Calculated properties

monoclinic ZrO₂, space group P21/c, with In on 6.25% and Ta on 6.25% of cation sites (stress-free, one quasi-random Zr28In2Ta2O64 cell) was studied in DFT-LDA (remark: not checked against measurements), where its relative energy with respect to the ferroelectric Pca2_1 phase equals -32.8 meV per formula unit.
antipolar o-ZrO₂ (Pbca) with 6.25% of cation sites occupied by Lu and 6.25% by Ta (stress-free, one quasi-random Zr28Lu2Ta2O64 cell) was studied in DFT (PBEsol) (remark: not checked against measurements), where its relative energy with respect to the ferroelectric Pca2_1 phase equals -11.7 meV per formula unit.
Within DFT (PBEsol), monoclinic (P21/c) Hf0.5Zr0.5O2 with Ta on 3.12% of the cation sites and N on 1.56% of the anion sites (stress-free, one quasi-random Zr16Hf15TaO63N cell) (remark: not checked against measurements) is found to have a relative energy with respect to the ferroelectric Pca2_1 phase of -59.2 meV per formula unit.
Within DFT-LDA, erbium-doped ZrO₂, monoclinic P21/c polymorph, 6.25% cation-site substitution, 1.56% of O sites vacant as compensation (stress-free, one quasi-random Zr30Er2O63 cell) (remark: not checked against measurements) is found to have a relative energy with respect to the ferroelectric Pca2_1 phase of -30.5 meV per formula unit.
non-polar orthorhombic (Pbcn) HfO2 with Sr on 6.25% of the cation sites and compensating vacancies on 3.12% of the O sites, with the dopants filling adjacent cation planes in turn, normal to the polar phase's b axis (stress-free, Hf30Sr2O62 cell) was studied in HSE06 on r2SCAN+rVV10 geometries (remark: not checked against measurements), where its relative energy with respect to the ferroelectric Pca2_1 phase equals 48.7 meV per formula unit.
P42/nmc tetragonal Hf₀.₅Zr₀.₅O₂ containing 12.5% yttrium and 12.5% tantalum on the metal sites (stress-free, one quasi-random Hf12Zr12Y4Ta4O64 cell) was studied in HSE06 on r2SCAN+rVV10 geometries (remark: the same calculation in r2SCAN+rVV10 missed its lab check), where its relative energy with respect to the ferroelectric Pca2_1 phase equals 4.0 meV per formula unit.
Within r2SCAN meta-GGA, non-polar orthorhombic (Pbcn) HfO2 with Al on 12.5% of the cation sites, Ge on 6.25% of the cation sites and compensating vacancies on 3.12% of the O sites (stress-free, one quasi-random Hf26Al4Ge2O62 cell) (remark: not checked against measurements; the polar phase is strongly distorted) is found to have a relative energy with respect to the ferroelectric Pca2_1 phase of -26.2 meV per formula unit.
tetragonal (P42/nmc) Hf0.5Zr0.5O2 with Fe on 12.5% of the cation sites and compensating vacancies on 3.12% of the O sites (stress-free, one quasi-random Hf14Zr14Fe4O62 cell) was studied in DFT (PBEsol) (remark: the same calculation in r2SCAN+rVV10 missed its lab check; the tetragonal cell is distorted, and is tetragonal only on average), where its relative energy with respect to the ferroelectric Pca2_1 phase equals -23.7 meV per formula unit.